{"formula": "reduced-density amorphous InGaZnO4 (ρ = 5.53 g cm⁻³)", "case": "In atom (with a share of the trapped electrons; neighbours O at 2.14, 2.21, 2.23 and 2.29 Å; nearest metal Zn at 2.57 Å; 1.68 Å from the defect) at an O vacancy (charge 0; the missing O was bonded to 3 In and 1 Zn; nearest metals In at 1.7 Å, Zn at 2.0 Å, In at 2.5 Å, In at 2.9 Å and In at 2.9 Å)", "xc": "DFT-r2SCAN", "remark": "not checked against measurements; a learned potential made the glass; with the core hole its sign may differ", "In 1s XPS binding energy shift (initial-state approximation) referenced to the mean of all In sites in the defect-free film [eV]": -0.04, "In 1s binding energy shift in the initial-state approximation, relative to the same atom without the defect [eV]": -0.16}
{"formula": "Cu monomer on Ru(0001) with a quarter of the first-layer atoms replaced by Cr", "xc": "transition-state theory on RPBE with PBEsol's prefactor", "remark": "not checked against measurements; the added element's arrangement is assumed; only a scale, as the barrier is under 3 kT", "jump rate per path along the easiest diffusion direction at 400 °C [s⁻¹]": 1e+11}
{"formula": "α-cristobalite SiO2(101) with 4.9 single silanols per nm²", "case": "band of the O-H stretch of OH bonded to Hf (the highest in wavenumber of 3 such; one mode per cell) at the reacting site before the step Hf-O-H* + HfCl4 → Hf-O-HfCl3* + HCl (earlier: HfCl4 binds at O-H and loses Cl as HCl, then H2O replaces the grafted group's Cl with OH, releasing HCl (three times)), 1.6 nm² cell", "xc": "DFT-PBEsol", "average length of the stretching bonds [Å]": 0.964}
{"formula": "hydroxylated m-HfO2(-111) with terminal and bridging OH coverages of 2.3 and 2.3 nm⁻²", "case": "Cl atom (bonded to Si) of intact adsorbed SiCl4, coverage 0.76 per nm²", "xc": "r2SCAN ΔSCF on r2SCAN+rVV10 geometries", "remark": "not checked against measurements; at best metastable, as a reacted form is lower", "chemical shift ΔE_b of the chlorine 2p3/2 binding energy relative to chlorine bonded to silicon in SiCl4 vapour [eV]": -1.83, "initial-state term of ΔE_B(Cl 2p3/2) relative to Cl attached to Si in SiCl4 gas [eV]": -0.79, "Cl 2p3/2 BE shift due to final-state effects, referenced to Cl bound to Si in SiCl4 vapor [eV]": -1.04}
{"formula": "Si", "case": "In_Si-O_i, charge 0, Cs symmetry, local vibrational mode: the highest of 2, an asymmetric Si-O-Si stretch", "xc": "DFT-r2SCAN", "ν_harm [cm⁻¹]": 1071, "harmonic wavenumber for a supercell of 64 lattice sites with single-k-point sampling [cm⁻¹]": 1054, "ω_harm (¹⁶O→¹⁸O at defect O) [cm⁻¹]": 1023}